First-principles data

The initial uptake of tricarbonyl(trimethylenemethane)ruthenium after the inhibitor butanal (100 Pa; a layer with a one-molecule gap in each cell wherever it stays) on bare Ru(0001) vs. hydroxylated monoclinic ZrO2(-111) (4.5 bridging OH nm⁻²) (gas-phase precursor at a pressure of 10 Pa) was studied in transition-state theory on optB88-vdW//r²SCAN+rVV10 (no better than guessing on published processes) (remark: r2SCAN+rVV10 missed its lab check on sticking probabilities; first steps on ideal surfaces, not a film's selectivity; the limits are for a further step that takes 1 s or no time; this approach missed its lab check on selectivity; uptake on Ru(0001) is rough; uptake on ZrO2 is rough), where its lower limit of the common logarithm of the Ru(0001)-to-ZrO2 uptake-rate ratio at 150 °C equals 1.8, its lower limit of the common logarithm of the Ru(0001)-to-ZrO2 uptake-rate ratio at 250 °C equals 1.7, its lower limit of the common logarithm of the Ru(0001)-to-ZrO2 uptake-rate ratio at 350 °C equals 1.6, its upper estimate of log10 of the uptake rate on Ru(0001) relative to ZrO2 at 150 °C equals 5.9, its upper estimate of log10 of the uptake rate on Ru(0001) relative to ZrO2 at 250 °C equals 7.3 and its upper estimate of log10 of the uptake rate on Ru(0001) relative to ZrO2 at 350 °C equals 6.6.